r²SCAN gives Ag6 Cu1 Pd1 (Fmmm) a calculated density of 10.41 g cm⁻³, a mean nearest-neighbour (NN) spacing of 2.796 Å and an average distance d_avg from Ag to the 12 nearest atoms of 2.861 Å.
r²SCAN gives ordered InCuHfSe₀.₅S₂.₅ (Pm) a calculated density of 5.886 g cm⁻³, a mean nearest-neighbour (NN) spacing of 2.532 Å, a cell parameter a of 8.652 Å, a b of 3.720 Å, a unit-cell parameter c of 8.929 Å and a β (conventional cell) of 110.7 deg.
r²SCAN predicts that Ir6 Mo1 Ta5 (Pm) has a calculated density of 18.93 g cm⁻³, a mean nearest-neighbour (NN) spacing of 2.758 Å, a cell parameter a of 4.827 Å, a b of 2.841 Å, a unit-cell parameter c of 13.78 Å and a β (conventional cell) of 91.23 deg.
r²SCAN predicts that Cs2CuAgCrTe4 (Cm) has a calculated density of 5.809 g cm⁻³, a mean nearest-neighbour (NN) spacing of 2.972 Å, a cell parameter a of 16.20 Å, a b of 4.214 Å, a unit-cell parameter c of 8.852 Å and a β (conventional cell) of 108.9 deg.
r²SCAN predicts that Ge4 Nb2 Ta1 Ti3 (Amm2) has a calculated density of 8.175 g cm⁻³, a mean nearest-neighbour (NN) spacing of 2.578 Å, a cell parameter a of 3.511 Å, a b of 9.595 Å, a unit-cell parameter c of 9.657 Å and an average distance d_avg from Ta to the 4 nearest atoms of 2.687 Å.
r²SCAN predicts that Co3 Ir1 Nb4 (Pm) has a calculated density of 10.35 g cm⁻³, a mean nearest-neighbour (NN) spacing of 2.532 Å, a cell parameter a of 5.130 Å, a b of 4.089 Å, a unit-cell parameter c of 5.666 Å and a β (conventional cell) of 91.00 deg.
r²SCAN gives Se5 Sn6 (C2/m) a calculated density of 6.078 g cm⁻³, a mean nearest-neighbour (NN) spacing of 2.832 Å, a cell parameter a of 7.098 Å, a b of 13.20 Å, a unit-cell parameter c of 7.016 Å and a β (conventional cell) of 113.0 deg.
r²SCAN predicts that Ir2 O8 Ru1 Ti1 (Imm2) has a calculated density of 8.664 g cm⁻³, a mean nearest-neighbour (NN) spacing of 1.953 Å, a cell parameter a of 6.383 Å, a b of 6.425 Å, a unit-cell parameter c of 6.181 Å and an average distance d_avg from Ru to the 6 nearest atoms of 1.969 Å.